Compound & Symmetry & Case & Functional & Result \\
\hline
CdI2-type VI2 & P-3m1 & - & HSE06+D3 & lowest ω_opt(Γ) (< 0 if imaginary) 88.06 cm⁻¹ \\
tetragonal cesium sodium sulfide (CsNaS) & P4/nmm, no. 129 & - & DFT (PBEsol) & lowest ω_opt(Γ) (< 0 if imaginary) 52.91 cm⁻¹; orientation-averaged phonon thermal conductivity at 300 K 1.312 W/m-K; basal-plane (⊥ c) lattice thermal conductivity at T = 300 K 1.470 W/m-K; phonon thermal conductivity along the c-axis at 300 K 0.998 W/m-K; mean phonon thermal conductivity κph at 300 K, excluding phonon-isotope scattering 1.313 W/m-K \\
rhombohedral TiTeHBr & R3m, no. 160 & - & HSE06+D3(BJ) & lowest ω_opt(Γ) (< 0 if imaginary) 115.8 cm⁻¹ \\
Ti3PtSe8 & P-3m1 & - & rVV10 & lowest ω_opt(Γ) (< 0 if imaginary) 18.65 cm⁻¹ \\
hexagonal PbZnSSe & P63mc, no. 186 & P = 1 GPa & DFT-LDA & lowest ω_opt(Γ) (< 0 if imaginary) 20.20 cm⁻¹ \\
Pb2Sn2HgSe5 & Cm & - & r2SCAN meta-GGA & lowest ω_opt(Γ) (< 0 if imaginary) 22.79 cm⁻¹ \\
BaCaMgTe3 & Cmcm & - & PET-OMat-S (machine-learned potential) & lowest ω_opt(Γ) (< 0 if imaginary) 23.54 cm⁻¹ \\
orthorhombic HgZn2SeTe2 & Imm2, no. 44 & - & PET-OMAD-S+D3(BJ) (machine-learned potential) & lowest ω_opt(Γ) (< 0 if imaginary) 27.52 cm⁻¹; orientation-averaged phonon thermal conductivity at 300 K 1.889 W/m-K; mean phonon thermal conductivity κph at 300 K, excluding phonon-isotope scattering 1.904 W/m-K \\